ZnCuMn2 (P4/mmm) was studied in GGA-PBEsol, where its crystallographic density Dx equals 7.892 g/cm^3, its average nearest-neighbor distance equals 2.522 angstrom, its lattice parameter a equals 2.967 angstrom, its c lattice constant equals 5.707 angstrom and its average Cu-site bond length (14 nearest neighbors) equals 2.687 angstrom.
Within rev-vdW-DF2, 1T-hafnium diselenide (under biaxial strain of +3% in the (0001) plane) is found to have an average electron effective mass of 0.57 mₑ.
Within MACE-MPA-0+D3(BJ) (machine-learned potential), Ta2Mo2O11 (R-3m) (remark: without LO-TO splitting) is found to have a highest Γ-point phonon frequency of 1007 cm-1.
Fe4CoNi3 (I4/mmm) (+3% uniaxial strain along [001]) was studied in MEAM (force field), where its strain-induced change in total energy equals 6.390 meV per atom and its axial stress under uniaxial loading (tensile positive) equals 6.032 GPa.
Fe3P2O10 (C2/m) was studied in BLYP, where its theoretical bandgap energy equals 0.0 eV.
Within r²SCAN, CaSrSn2O6 (P4/mmm) (at 12 GPa) is found to have a theoretical bandgap energy of 3.7 eV.
Within GGA-PBE, ZrHfCo4Si4 (Cmmm) is found to have a mean density of states in a window of roughly ±0.2 eV centred on EF of 0.543 states/eV per atom.
BaSrZr2O6 (P4/mmm) (at 2 GPa) was studied in PBE0@PBE, where its theoretical bandgap energy equals 5.8 eV.
SnSi3O8 (P-4m2) was studied in GGA-PBEsol, where its ΔHf equals -2.4 eV/atom.
Within GGA-PBEsol, AlInCu2O4 (P-3m1) (under biaxial strain of +0.8% in the (0001) plane) is found to have an average electron effective mass of 0.53 mₑ.
Within r²SCAN, cubic zirconia is found to have a theoretical bandgap energy of 3.9 eV. In experiments on ZrO2 (Fm-3m), the band gap is 5.8 eV (cubic fluorite, indirect).
Within GGA-PBE, Tl4AuNiLa (Pnma) is found to have a net magnetization of 0.0 μB/atom.